Computed values

- ScAuSn [No. 186], (101̄0) slab, slab thickness = 15.7 Å: HSE06 N(E) within ~0.2 eV of EF 0.264 states/eV per atom
- Y₅ScAl₄ [No. 123], (110) slab, slab thickness = 7.5 Å: WC N(E) within ~0.2 eV of EF 1.310 states/eV per atom
- Ca₂Ni₂GaC [No. 71], (100) slab, slab thickness = 4.0 Å: PBEsol N(E) within ~0.2 eV of EF 1.157 states/eV per atom
- Sr₂Rh₃Sb₄ [No. 69], (001) slab, slab thickness = 13.3 Å: PBEsol N(E) within ~0.2 eV of EF 0.581 states/eV per atom
- Sc₅Pd₄Zn [No. 123], (101) slab, slab thickness = 9.6 Å: HSE06 N(E) within ~0.2 eV of EF 0.475 states/eV per atom
- TiCo₃ [No. 139], (100) slab, slab thickness = 3.6 Å: WC (remark: doubtful) N(E) within ~0.2 eV of EF 1.546 states/eV per atom, spin polarization around the Fermi energy -48.70 %, maximum atom-resolved spin moment 1.183 Bohr magnetons
- LaRuGe [No. 129], (100) slab, slab thickness = 17.2 Å: PBEsol N(E) within ~0.2 eV of EF 0.868 states/eV per atom
- Pt₂Ag₃ [No. 139], (001) slab, slab thickness = 10.3 Å: v2-sregTM N(E) within ~0.2 eV of EF 0.454 states/eV per atom
- WMo [No. 38], (010) slab, slab thickness = 6.7 Å: PBEsol (remark: doubtful) N(E) within ~0.2 eV of EF 1.023 states/eV per atom
- V₂Ru [No. 164], (101̄1) slab, slab thickness = 10.7 Å: r²SCAN+D3(BJ) N(E) within ~0.2 eV of EF 0.857 states/eV per atom
- Ti₂RuRh [No. 225], (110) slab, slab thickness = 10.8 Å: HSE06 N(E) within ~0.2 eV of EF 0.418 states/eV per atom
- CrRu₂Zn [No. 123], (110) slab, slab thickness = 8.1 Å: r2SCAN N(E) within ~0.2 eV of EF 0.868 states/eV per atom
- PdNi [No. 12], (001) slab, slab thickness = 8.6 Å: WC N(E) within ~0.2 eV of EF 1.493 states/eV per atom, spin polarization around the Fermi energy -78.92 %, maximum atom-resolved spin moment 0.833 Bohr magnetons
- Ti₃Pd₄In₂ [No. 164], (101̄0) slab, slab thickness = 7.7 Å: PBEsol+SOC N(E) within ~0.2 eV of EF 0.884 states/eV per atom, maximum atom-resolved spin moment 0.577 Bohr magnetons, maximum absolute m_orb over all atomic sites 0.011 Bohr magnetons
- Sc6IrSb2 [P-62m]: PBEsol N(E) within ~0.2 eV of EF 1.218 states/eV per atom, G_VRH 39.52 GPa, aggregate Young's modulus Y (VRH) 102.7 GPa, elastic stiffness c11 132.4 GPa, elastic stiffness c12 74.13 GPa, elastic stiffness c13 60.63 GPa
- SrMnPdAs₂ [No. 119], (100) slab, slab thickness = 8.3 Å: HSE06 N(E) within ~0.2 eV of EF 0.255 states/eV per atom, spin polarization around the Fermi energy 43.15 %, maximum atom-resolved spin moment 4.019 Bohr magnetons
- Ca₂Pt₂Cd, (010)-cut slab, about 9 Å thick, with nickel in place of the outermost platinum: BLYP N(E) within ~0.2 eV of EF 0.447 states/eV per atom
- Ba2Ca3Ag2 [C2/m]: rev-vdW-DF2 (remark: doubtful: it relaxed to a cell whose proportions differ from the given one's by over 8%) N(E) within ~0.2 eV of EF 0.855 states/eV per atom, G_VRH 8.49 GPa, aggregate Young's modulus Y (VRH) 22.29 GPa, VRH Poisson's ratio 0.313, longitudinal acoustic velocity (polycrystalline average) 2.854 km/s, polycrystalline shear wave velocity 1.490 km/s
- NiTi [No. 62], (010) slab, slab thickness = 4.1 Å: PBEsol N(E) within ~0.2 eV of EF 1.104 states/eV per atom
- Ta₆Nb [No. 148]: PBEsol N(E) within ~0.2 eV of EF 1.356 states/eV per atom, G_VRH 65.45 GPa, aggregate Young's modulus Y (VRH) 177.4 GPa, elastic stiffness c11 291.9 GPa, elastic stiffness c12 160.6 GPa, elastic stiffness c13 158.0 GPa
- Hf₅Zn [No. 65], (010) slab, slab thickness = 19.4 Å: HSE06 N(E) within ~0.2 eV of EF 0.829 states/eV per atom
- Zr₅Ni₂ [No. 15], (100) slab, slab thickness = 7.6 Å: TM N(E) within ~0.2 eV of EF 0.958 states/eV per atom
- Sc₆ZnAl₅ [No. 65], (010) slab, slab thickness = 14.2 Å: HSE06 N(E) within ~0.2 eV of EF 0.375 states/eV per atom
- Au₃AgSn₃ [No. 148], (101̄1) slab, slab thickness = 12.9 Å: PBEsol N(E) within ~0.2 eV of EF 0.426 states/eV per atom